Crystal  Symmetry  Theory  Remark  Formation energy [eV per atom]
MgIn2ZrN4  I-42m  DFT (PBEsol)  -  -0.62
Mn2FeMoO6  R3  r2SCAN meta-GGA  doubtful  -1.88
LaAu2ZnAl2  P-3m1  SevenNet-0 (machine-learned potential)  -  -0.61
CsCuF5  Immm  HSE06 hybrid DFT  -  -1.60
Cd2BeSSe2  P3m1  AM05  doubtful: it includes the strain energy of another functional's geometry  -0.58
Pd3PtGeSi3  P4mm  vdW-DF3-opt2  doubtful: it includes the strain energy of another functional's geometry  -0.26
SrFeRhP2  I-4m2  LAK  -  -0.71
Cu5In  P-6m2  r2SCAN meta-GGA  -  0.22
CdMg2SeTe2  C222  PBEsol+D3  doubtful: it includes the strain energy of another functional's geometry  -0.72
ZrPd2Ga  Fm-3m  HSE06 hybrid DFT  doubtful: it includes the strain energy of another functional's geometry  -0.90
Ag3Te2  P4mm  AM05  -  -0.02
NaAgF2  P63/mmc  r2SCAN meta-GGA  -  -2.08